[DFT-HSE06] C40 titanium disilicide, -1% biaxial strain in the (10-10) plane: N(E) within ~0.2 eV of E_F = 0.303 states/eV per atom, energy relative to the unstrained structure = 3.716 meV/atom, direction-averaged in-plane stress σ_ip (positive for tension) = -4.421 GPa
[DD-r2SCANH] PdCaO3 (No. 194): calculated band-gap energy = 3.3 eV
[MACE-MPA-0 (machine-learned potential)] tin(IV) sulfide (No. 227): atomic volume = 24 Å³ per atom
[rev-vdW-DF2] Sn2TiS2Te2Se2 (No. 12), -1% biaxial strain in the (100) plane (remark: doubtful): N(E) within ~0.2 eV of E_F = 0.354 states/eV per atom
[DFT-r2SCAN] HfSc2Ba3O9 (No. 164), -1% biaxial strain in the (0001) plane: atomic volume = 14 Å³ per atom
[DFT-HSE06] Al3SbAs2 (P-3m1), P-3m1 order with 17% unlike pairs (remark: doubtful: it includes the strain energy of another functional's geometry): energy per atom referenced to the P-3m1-ordered phase with 33% unlike pairs = 0.179 meV/atom
[v2-sregTM] cadmium(II) sulfide (No. 119), on the lattice of MnS: electron band mass = 0.16 mₑ [expt.: unstrained CdS (phase not stated): electron mass = 0.21 m_e (averaged effective mass)]
[rVV10] C3H3IN2O3 (P21/m): bulk modulus = 14 GPa
[GAM] Ta2WMo6 (C2/m) (remark: doubtful: it includes the strain energy of another functional's geometry): enthalpy of formation = -0.1 eV per atom
[DFT-r2SCAN] PdTiSi (No. 189): N(E) within ~0.2 eV of E_F = 0.518 states/eV per atom, G_VRH = 87.08 GPa, Hill-averaged Young's modulus = 224.4 GPa, relative energy vs. the Pnma polymorph = 36.01 meV/atom, ν_VRH = 0.289, polycrystalline longitudinal elastic wave velocity v_l = 6.547 km/s
[DFT-PBEsol] GeTi4C4Sn (No. 82): electron band mass = 1.27 mₑ
[GFN1-xTB (tight binding)] Si2C3 (No. 44): atomic volume = 10 Å³ per atom